Simulation summary

titanium at the Σ9 (114)[1-10] symmetric tilt grain boundary in bcc tungsten, solute coverage of one atom per 0.85 nm²; GGA-PBEsol (remark: only its sign in r2SCAN was checked against measurements); Rice-Wang change in work of separation per solute atom, solute left in its as-cleaved position (negative if embrittling): -0.10 eV